Formula, Space group, Case, Theory, Remark, ΔE_B(O 1s) relative to the same site in the perfect lattice [eV], O 1s BE shift referenced to the mean over O sites in the pristine host [eV]
InGaZnO4, P2/m, "Mg on Zn's site next to Sn on Ga's site, Ga and Zn ordered in rows, charge +1, atom: O with 1 Ga at 1.91 Å, 1 Mg at 1.99 Å, 1 Sn at 1.99 Å and 1 Zn at 2.41 Å, 2.0 Å from the defect", PBEsol ΔSCF on r²SCAN geometries, such values missed their lab check, 0.61, 0.88